Calculated properties

Compound	Space group	Case	Theory	Result
InGaAl2As2Sb2	Pm, no. 6	point defect S_Sb (next to 2 Al, 1 Ga and 1 In), 12.5% S-doped, at a (001) biaxial strain of +1.2% (ordered structure's axes)	GGA-PBE	calculated energy of the lowest unoccupied state relative to the highest occupied state 0.000 eV
In<sub>2</sub>GaP<sub>3</sub>	I-4m2, no. 119	-	PET-OMat-S (machine-learned potential)	average volume per atom 24.5 Å³ per atom